formula, case, theory, remark, result
bare rhodium (111) substrate, "band of the in-plane vibration of H bonded to three Rh (the higher in wavenumber of 2 such; one mode per cell) at the reacting site before the step Et* + H* → C2H6 (earlier: C2H6 dissociates at a bond to H), 1.0 nm² cell", r2SCAN+rVV10, not checked against measurements, "integrated IR absorption intensity per cell, polarised along the surface normal 0.0 km/mol"
a-InZnO (In:Zn = 2:1), "O atom (bonded to 3 In and 1 Zn; 2.92 Å from the defect) at interstitial H (charge +1; as a hydroxyl; nearest metals Zn at 2.4 Å, In at 2.5 Å, In at 2.6 Å, In at 2.7 Å and Zn at 2.8 Å)", LAK on r2SCAN geometries, such values missed their lab check; a learned potential made the glass, ¹⁷O quadrupole coupling C_Q (eQV_zz/h) 1.37 MHz
amorphous Al3O3N, "reaction Al-N + NH3 → Al-NH2 + H-N of one molecule with one Al-N bond, at one 1.91 Å bond picked as typical, with the attacked Al bonded to 1 O and 3 N, and the leaving N to 4 Al at angles of 87°, 113° and 114° to the bond", transition-state theory on r2SCAN+rVV10, "not checked against measurements; a learned potential made the glass; other bonds change too; may be several orders of magnitude too high; the search is unsure in glasses with a metal; includes the molecule's move from another atom, where it may react more easily; the attacked bond doesn't fully break; no tunnelling or back reaction", intrinsic rate constant at 25 °C with the molecule in place at the bond (log10 of the value in s⁻¹) -10.4
the aqueous cleavage of the Ge-H bond of GeH2(SiH3)-H (a cluster model of SiGe) by OH⁻ with N(CH3)4⁺, "3 further explicit waters, etchant at 1 mol/L, its parts already together, an alternative to the lowest path found, associative path", ωB97M-V/C-PCM//B3LYP-D4, this method missed its lab check; ωB97M-V's barriers for Ge and SiGe are far above those from measured etch rates, "overall free-energy barrier ΔG‡ (25 °C, largest climb from the reactants or any earlier minimum) 124.5 kJ mol⁻¹"
TiN(111) capped by a complete NH layer occupying the next N layer's sites, "reaction N-H* + ZnEt2 → N-ZnEt* + C2H6 (first ligand exchange), 0.93 nm² cell", rev-vdW-DF2//r2SCAN+rVV10, r2SCAN+rVV10 missed its lab check on barriers, "forward reaction barrier from the adsorbed state 0.80 eV; ΔE‡ measured from the infinitely separated reactants 0.31 eV; backward barrier from the adsorbed products 1.81 eV; energetic span δE, max(Ej − Ei) with state j after state i, desorption included 0.80 eV"
diamond (C), "pair made of a substitutional germanium dopant and a substitutional oxygen dopant, charge -1, spin 1/2, about C1 symmetry, nucleus: C with 4 C at 1.52 to 1.55 Å, 2.29 Å from the atom with the most spin", DD-PBE0 on HSE06 geometries, -, ¹³C isotropic hyperfine parameter a_iso 56.0 MHz; dipolar ¹³C hyperfine coupling constant T (A∥ = a_iso + 2T) 4.91 MHz; N↑ − N↓ in the atom's Voronoi cell 0.046 electrons
"aqueous conversion of [Hf(C2H5O2)(OH)(H2O)6]²⁺ (dodecahedral, singlet, ligand bound by 1 alcohol O, protonated at alcohol O) to [Hf(C2H5O2)(OH)(H2O)4]²⁺ (octahedral, singlet, ligand bound by 1 alcohol O, protonated at alcohol O)", "balanced by liquid water; ligand, in any protonation state: ethylene glycol", ωB97M-V/SMD//B3LYP-D4 with no outer waters, not checked against measurements, standard Gibbs free energy change at 25 °C -4.8 kJ mol⁻¹
interstitial O in amorphous In-Ga oxide (In:Ga = 3:1), -, DD-PBE0, a learned potential made the glass; not checked against measurements; it may sooner change its charge at most sites; a lower hop is often missed, "standard deviation over sites of the lowest single-hop barrier (charge 0, the O-O bond passes to another pair of O) 0.15 eV"